{"compound": "Ru substituting for Ti at the (113) twin boundary in C54 TiSi2", "system": "1.4 solute atoms per nm², with a the shortest axis and c the longest", "method": "r²SCAN", "remark": "not checked against measurements", "ΔE_seg, most stable site, referenced to the like site in bulk TiSi2 (negative for binding) [eV]": -1.14}